Calculated properties

niobium tetrafluoride (I4/mmm, tetragonal) was studied in r2SCAN+rVV10, where its energy of formation equals -3.20 eV per atom.
Within SOGGA, a nanosheet of MnS₆F₂ (C2/m, monoclinic) (1L) (remark: not the ground state; doubtful: it includes the strain energy of another functional's geometry) is found to have an energy of formation of -0.55 eV per atom.
Within PBEsol, ZrNb₂MoN₄ (P3m1, trigonal) is found to have an energy of formation of -1.18 eV per atom.
Within HSE06, Rb₄KI₅ (I4/mmm, tetragonal) is found to have an energy of formation of -1.71 eV per atom.
Within SCAN, TaNi2Al2Ge (I4/mmm) (remark: doubtful: it includes the strain energy of another functional's geometry) is found to have an energy of formation of -0.48 eV per atom.
Within BEEF-vdW, Ti₂NbTe₆ (C2/m, monoclinic) is found to have an energy of formation of -0.57 eV per atom.
Within PBEsol, Nb₄CoNi₇ (P3̄m1, trigonal) is found to have an energy of formation of -0.21 eV per atom.
Within SOGGA, BaMg₅Al₂ (Immm, orthorhombic) is found to have an energy of formation of -0.06 eV per atom.